Calculated properties

Compound & System & Theory & Remark & Binding energy of occupied level 14 counted down from the HOMO, degenerate levels counted once [eV] & Binding energy of occupied level 15 counted down from the HOMO, degenerate levels counted once [eV] & Binding energy of occupied level 16 counted down from the HOMO, degenerate levels counted once [eV] & Binding energy of occupied level 17 counted down from the HOMO, degenerate levels counted once [eV] & Binding energy of occupied level 18 counted down from the HOMO, degenerate levels counted once [eV] & Binding energy of occupied level 19 counted down from the HOMO, degenerate levels counted once [eV] \\
\hline
gaseous ZnEt(nBu) & name: butyl(ethyl)zinc & G0W0@ωB97X-D3(BJ)//ωB97X-D3(BJ) & not checked against measurements & 19.0 & 19.7 & 20.4 & 22.9 & 23.6 & 25.0 \\
gaseous SnCl4(NHMe2) & name: tetrachloro(dimethylamine)tin & G0W0@ωB97X-D3(BJ)//ωB97X-D3(BJ) & not checked against measurements & 18.4 & 22.6 & 24.1 & 24.2 & 24.8 & 25.4 \\